Simulation summary

According to r²SCAN+D3(BJ), CdSnZn2O4 in Imm2 (remark: doubtful: it includes the strain energy of another functional's geometry) has a formation energy of -1.17 eV/atom.
According to MGGAC, moganite (SiO2) in C2/c has a hole mass (harmonic mean over directions) of 3.114 m_e.
According to HSE06, trigonal GeSi2 in P-3m1 (+2.4% biaxial strain in the (0001) plane) has a calculated band gap of 0.75 eV.
According to HSE12, wurtzite-stannite Cu2ZnSiSe4 (at 1 GPa) has an onset of strong absorption (10 per μm) of 3.565 eV, a reflectance at 589 nm of 22.34 %, a refractive index at 589 nm of 2.793, an extinction coefficient at 589 nm of 0.002, a refractive index at 193 nm of 2.669 and an extinction coefficient at 193 nm of 1.501.
According to PBEsol+D3, Al2SeS in R3m (remark: without LO-TO splitting) has a highest zone-center phonon of 489 cm-1.
At the AM05 level, orthorhombic HfCoNiSi2 in Cccm shows a density of states within about 0.2 eV of the Fermi level of 0.594 states/eV per atom.
According to PBEsol, tetragonal V4CrMn in P4/mmm (+1.2% biaxial strain in the (100) plane) has a density of states within about 0.2 eV of the Fermi level of 0.850 states/eV per atom, an energy relative to the unstrained cell of 4.381 meV/atom and a mean in-plane stress, positive in tension of 5.046 GPa.
At the r2SCAN level, tetragonal VPd5Te in P4/mmm shows a density of states within about 0.4 eV of the Fermi level of 0.721 states/eV per atom and a largest spin moment on one atom of 1.896 μB.